First-principles data

crystal  space group  system  theory  remark  result
GaN  -  vacancy-Sc pair (V_N–Sc_Ga), charge -1, spin 1, about Cs symmetry, nucleus: N with 4 Ga at 1.94 to 1.99 Å, 4.33 Å from the atom with the most spin, mean of 2 alike  DFT-HSE06  the ground state is unsure  ¹⁴N isotropic hyperfine coupling constant 7.62 MHz; ¹⁴N dipolar HFCC A_dip (A∥ = A_iso + 2A_dip) 0.87 MHz; ¹⁴N NQCC 0.18 MHz; ηQ 0.72; Voronoi atomic spin population ρ 0.035 electrons; integrated s spin density inside the atomic PAW sphere 0.005 electrons
Ga7AlAs8  F-43m  Cr on Ga's site, an ordered alloy, on the 4a site with 4 As neighbours at a mean 2.46 Å  DFT-r2SCAN  -  distance between Cr and its nearest neighbor As in the +1 charge state 2.41 Å; distance of the Cr atom from the lattice site, charge +1 0.03 Å; distance between Cr and its nearest neighbor As in the 0 charge state 2.45 Å; distance of the Cr atom from the lattice site, charge 0 0.02 Å; distance between Cr and its nearest neighbor As in the -1 charge state 2.46 Å; distance of the Cr atom from the lattice site, charge -1 0.01 Å
SiOₓ glass (x = 1.75, simulated as Si40O70)  -  reaction Si-Si + NH3 → Si-NH2 + H-Si of one molecule with one Si-Si bond, at one 2.31 Å bond picked as typical, with the attacked Si bonded to 3 O and 1 Si, and the leaving Si to 3 O and 1 Si at angles of 104°, 112° and 113° to the bond  r²SCAN+rVV10  barely checked against measurements; the glass is a bond-switching model; other bonds change too; probably about 0.2 eV too low, to judge by coupled cluster on molecules; includes the molecule's move from another atom, where it may react more easily  Ea (from the molecule's lowest state next to the bond) 2.88 eV
RuAl  Pm-3m  Nb migration by the vacancy mechanism, on Al's site, paired with a vacancy of Al  RPBE on r²SCAN geometries  not checked against measurements; activation energies built on it missed their lab check  migration barrier in all three dimensions 3.40 eV; peak energy of the highest impurity–vacancy exchange step, measured from the most strongly bound impurity–vacancy pair 3.40 eV